Relaxed structures from a DFT study of the aqueous cleavage of the Sn-O bond of Sn(OH)3-OZn(OH)(H2O)2 (a cluster model of an oxide of In, Ga, Zn or Sn, such as IGZO or ITO) by acid hydrolysis with H3O⁺; 3 further explicit waters, hydrolysis

They can include metastable forms and fragments. Learned potentials proposed many of the starting structures.

The products' complex (17 H, 11 O, 1 Sn and 1 Zn atoms, charge +1, singlet), relaxed in B3LYP-D4 in a continuum of water:
30
pbc="F F F"
O -1.508 -2.305 -2.009
Zn -0.322 -0.556 -1.563
O -1.913 0.132 -0.395
O 0.86 1.142 -1.289
O 0.596 -1.651 -0.033
Sn 0.47 1.074 2.69
O -1.438 0.666 2.122
O 1.8 -0.191 1.806
O 0.335 -0.025 4.416
O 1.139 -1.383 -2.934
O 0.52 2.273 1.015
O 1.085 2.66 3.769
O -1.24 0.41 -3.269
H 1.399 -0.784 -3.653
H -2.331 0.927 -0.76
H -1.723 0.337 0.573
H 1.806 0.95 -1.382
H 0.753 1.584 -0.381
H -1.854 0.027 2.721
H 2.163 -0.811 2.46
H -0.019 -2.234 0.438
H 1.97 -1.64 -2.501
H -1.307 -2.719 -2.864
H -2.465 -2.142 -2.021
H 0.033 -0.927 4.226
H 1.151 3.002 1.121
H 1.057 -1.104 0.673
H 1.168 2.419 4.705
H -1.517 -0.196 -3.975
H -0.668 1.065 -3.702

The reactants' complex (17 H, 11 O, 1 Sn and 1 Zn atoms, charge +1, singlet), relaxed in B3LYP-D4 in a continuum of water:
30
pbc="F F F"
O 1.762 2.302 -2.309
Zn 0.475 0.969 -1.2
O 0.301 -0.217 -3.015
O 2.216 -0.069 -0.601
O -0.754 -0.365 -0.24
Sn -0.684 -1.008 1.75
O 1.225 -1.59 1.248
O -2.704 -0.719 1.774
O -0.607 -1.891 3.593
O 0.527 2.324 0.422
O -1.222 -3.122 0.916
O -0.083 0.827 2.465
O -1.184 2.122 -1.985
H 2.496 1.862 -2.768
H 1.121 -0.279 -3.531
H -0.572 -3.462 0.277
H 1.931 -0.675 0.16
H 2.894 0.518 -0.232
H 1.75 -1.774 2.042
H -3.073 -1.049 2.608
H -0.822 -2.834 3.531
H -1.775 2.462 -1.293
H 1.399 2.723 0.564
H -1.673 -0.236 -0.518
H 0.053 -1.135 -2.821
H 0.31 1.809 1.265
H -0.766 1.232 3.022
H -2.082 -3.154 0.462
H -1.757 1.625 -2.59
H 1.297 2.806 -2.997
